Computed values

[transition-state theory on HSE06-D3(BJ)//r²SCAN+rVV10] H-covered Si(001)-2×1, strained by +1.5% in its plane, reaction H* + H* → H2(g) (recombinative desorption) at the two atoms of one dimer (Si-H and Si-H), 2.44 nm² cell (remark: r2SCAN+rVV10 missed its lab check on barriers): common logarithm of the reaction rate constant over the barrier (s⁻¹) at T = 400 °C = -5.9, common logarithm of the reaction rate constant over the barrier (s⁻¹) at T = 600 °C = -1.4, common logarithm of the reaction rate constant over the barrier (s⁻¹) at T = 800 °C = 1.3, common logarithm of the reaction rate constant over the barrier (s⁻¹) at T = 1000 °C = 3.3
[transition-state theory on ωB97M-V//r²SCAN+rVV10 with a CCSD(T) cluster correction] α-cristobalite SiO2(101) with single silanols (one OH per surface Si) at 4.9 per nm², reaction O-H* + SiH2I2 → O-SiH2I* + HI (first ligand exchange), 1.63 nm² cell (remark: r2SCAN+rVV10 missed its lab check on barriers): lg(k/s⁻¹), adsorbed state → TS, at 300 °C = 4.5, lg(k/s⁻¹), adsorbed state → TS, at 400 °C = 5.6